formula & symmetry & system & theory & remark & result & expt. \\
\hline
BaTa$_2$O$_6$ & P-31m & under biaxial strain of +1.5% in the (11-20) plane & DFT-PBEsol & - & average volume per atom 15.7 A^3/atom & - \\
Sr$_2$SnSiGe & Pm & - & PET-MAD-S 1.6 (machine-learned potential) & - & average volume per atom 27.7 A^3/atom & - \\
zinc blende ZnS & - & under uniaxial strain of -3% in the [001] direction & DFT-r2SCAN & - & volumetric mass density 4.171 g/cm3; mean NN distance 2.328 Å; shortest bond length from Zn to its first coordination sphere 2.328 Å; longest center-to-vertex distance in the Zn coordination polyhedron 2.328 Å; mean transverse normal strain 1.161 % & unstrained ZnS (sphalerite, F-43m): density 4.09 g/cm³ \\
Sc$_2$SbAsO$_6$ & R3m & (10-10)-plane biaxial strain: +1.6%, cell clamped out of plane & r2SCAN-L & - & calculated band gap 3.75 eV & - \\
VMo2 & I4/mmm & - & DFT-r2SCAN & - & unit-cell parameter a 3.092 Å; c lattice constant 9.269 Å; volumetric mass density 9.101 g/cm3; mean NN distance 2.672 Å & - \\
TiTaCuC & R3m & in the unit cell of TiTaAuC & DFT-r2SCAN & - & (ρλ)_ab 22.27 10⁻¹⁶ Ω m²; c-axis resistivity–mean free path product 40.72 10⁻¹⁶ Ω m² & - \\
CaZrIr2 & P4/mmm & -3% biaxial strain in the (001) plane & MACE-MPA-0 (machine-learned potential) & - & min. optical phonon freq. at Γ (imag. as negative) 77.39 1/cm & - \\
RbCd$_4$P$_2$Sb & R-3m & - & DFT-HSE06 & - & ΔE$_f$ -0.26 eV atom⁻¹ & - \\
Sc$_3$Pt$_2$Ga & P4/mmm & - & DFT (LDA) & - & calculated band gap 0.00 eV & - \\
YC$_2$ & Cmmm & - & DFT-HSE06 & doubtful: the cells may differ in a second way, such as a distortion that only some of them made, so their differences needn't come from the stated change & density of electronic states g(E) within roughly 0.4 eV on either side of the Fermi level 0.236 states/eV per atom; highest Γ-point phonon frequency of the simulation cell 1022 1/cm & - \\
Sn$_3$Se$_4$Te$_2$ & P-3m1 & - & r2SCAN+rVV10 & - & unit-cell parameter a 3.918 Å; c lattice constant 19.16 Å; volumetric mass density 6.044 g/cm3; mean NN distance 2.779 Å & - \\
PtIrSi & F-43m & - & DFT-PBEsol & - & average volume per atom 14.8 A^3/atom & - \\
GaAlS$_2$Se & Cm & under uniaxial strain of -1.2% in the [010] direction & PET-OMAD-S (machine-learned potential) & - & average volume per atom 22.3 A^3/atom & - \\
GaAlB$_2$P$_4$ & Pm & - & BLYP & - & average volume per atom 16.8 A^3/atom & - \\
calcite CaCO$_3$ & R-3c & - & G0W0+BSE & - & binding energy of the lowest Q = 0 exciton 3.100 eV; first bright exciton energy E$_X$ 7.376 eV; n$_{BSE}$(589 nm) 1.642 & refractive index 1.6 (powder, chalk) \\
LiSePS & Pm & - & DFT-HSE06 & - & average volume per atom 19.4 A^3/atom & - \\
Mg2ZrPt3 & P4/mmm & - & mBEEF & - & average volume per atom 16.0 A^3/atom & - \\
SrTiF6 & R-3m & -0.75% biaxial strain in the (0001) plane & DFT-r2SCAN & without LO-TO splitting & highest-frequency Γ mode without LO–TO splitting 638 1/cm & - \\
ScAl3N4 & P3m1 & -1% biaxial strain in the (0001) plane & DFT-PBEsol & - & strain energy 2.574 meV/atom; average in-plane stress (σ$_{xx}$ + σ$_{yy}$)/2 (tensile > 0) -3.569 GPa & - \\
Hf2InN & R-3m & - & MACE-MPA-0 (machine-learned potential) & - & average volume per atom 16.8 A^3/atom & - \\
In2Al2AsP3 & P3m1 & - & PET-MAD-S 1.6+D3(BJ) (machine-learned potential) & - & min. optical phonon freq. at Γ (imag. as negative) 43.21 1/cm & - \\
Pb$_5$SnS$_5$Se & P3m1 & under biaxial strain of +2.4% in the (0001) plane & DFT-r2SCAN & - & strain energy 7.489 meV/atom; average in-plane stress (σ$_{xx}$ + σ$_{yy}$)/2 (tensile > 0) 1.853 GPa & - \\
Ba$_2$Al & I4/mmm & - & DFT-HSE06 & - & bulk elastic modulus 14 GPa & - \\
BaCaY$_4$O$_8$ & F-43m & - & DFT-PBEsol & - & bulk elastic modulus 115 GPa & - \\
HgCd$_3$Se$_2$Te$_2$ & Cmm2 & - & DFT-PBEsol & - & bulk elastic modulus 45 GPa & - \\
Ca$_4$Mg$_2$Sb$_3$As & Cm & in the unit cell of Sr$_4$Mg$_2$Sb$_3$As & WC & - & calculated min. direct gap 1.072 eV & - \\
Cd$_2$Zn$_3$O$_5$ & I-4m2 & - & DFT-r2SCAN & - & volumetric mass density 6.199 g/cm3; mean NN distance 2.022 Å; unit-cell parameter a 3.334 Å; c lattice constant 24.15 Å; O-site bond length averaged over the 4 nearest neighbours 2.063 Å & - \\
Mg$_3$Ni$_5$PdSb$_3$ & Imm2 & - & DFT-r2SCAN & - & density of electronic states g(E) within roughly 0.4 eV on either side of the Fermi level 0.417 states/eV per atom; highest Γ-point phonon frequency of the simulation cell 292.2 1/cm; MgPd$_2$Sb–MgNi$_2$Sb mixing energy (Fm-3m endmembers as reference) 14.05 meV/atom & - \\
CoRh$_2$Pt & I-4m2 & - & SevenNet-0 (machine-learned potential) & without LO-TO splitting & highest-frequency Γ mode without LO–TO splitting 195 1/cm & - \\
Sn$_4$SSe$_2$Te & P2/m & - & SCAN & doubtful: it includes the strain energy of another functional's geometry & ΔE$_f$ -0.31 eV atom⁻¹ & - \\
TaPt$_6$Sn & P4/mmm & - & r2SCAN+rVV10 & - & density of electronic states g(E) within roughly 0.2 eV on either side of the Fermi level 0.480 states/eV per atom & - \\
Ca4SbTe2Cl & I4/mmm & - & mBEEF & - & ΔE$_f$ -1.75 eV atom⁻¹ & - \\